Computed values

Within r²SCAN-D4//ωB97X-D3(BJ), the LaCl₂⁺ + SH + 2e⁻ channel in electron ionization of gas-phase LaCl₂(SH) (remark: not checked against measurements) is found to have a 0 K thermochemical threshold energy of 9.83 eV.
Within r²SCAN+rVV10, the reaction O-H* + Ta(NMe2)5 → O-Ta(NMe2)4* + HNMe2 (first ligand exchange) on amorphous HfO2 with 6.7 OH per nm² (1.19 nm² cell) (remark: one patch of a glass that a learned potential made) is found to have a ZPE(TS) − ZPE(separated reactants) of -0.05 eV and a zero-point energy correction to the reaction energy from the separated reactants to the separated products of 0.00 eV.